Computed values

* Ga₂PN (P-4m2, No. 115): DFT (PBEsol) enthalpy of mixing ΔH_mix from the F-43m end members GaP and GaN 236.0 meV/atom
* Ga4PN3 (P-43m): PBEsol+D3(BJ) (remark: doubtful: it includes the strain energy of another functional's geometry) enthalpy of mixing ΔH_mix from the F-43m end members GaP and GaN 203.8 meV/atom